Simulation summary

* VSbO4 (vanadium antimonate) (C2, no. 5): DFT-r2SCAN crystal density 5.24 g cm⁻³, cohesive energy of the solid 5.14 eV/atom [observed: VSbO4 (P42/mnm): density 5980 kg/m³]
* Ba4SbTe2F7 (R3m): HSE06+D3 magnetic moment per atom 0.00 Bohr magnetons per atom